At the r2SCAN molecular dynamics level, the recoil ejection of OH from the surface of a-InGaZnO4 with OH (reconstructed) (kick along the outward normal to the group OH as a whole, which has 2 O-Zn bonds to the surface and whose O lies 0.61 Å below the highest atom, 1.16 nm² cell at 0 K, one trajectory after a recoil of 5.342 eV) (remark: a learned potential made the glass) shows a displacement of the most displaced slab atom as the departing OH clears the surface of 0.68 angstrom.

According to r2SCAN molecular dynamics, the recoil ejection of HfCl4 from the surface of amorphous HfO2 with 6.7 OH per nm², then modified (OH replaced by Cl: 6.7 per nm²) (kick along the outward normal to the group HfCl4 as a whole with ligands that it shared with its neighbours, which has 2 Hf-O and 4 Cl-Hf bonds to the surface and whose Hf lies 2.37 Å below the highest atom, 1.19 nm² cell at 0 K, one trajectory after a recoil of 11.8 eV) (remark: a learned potential made the glass) has a displacement of the most displaced slab atom as the departing HfCl4 clears the surface of 1.82 angstrom.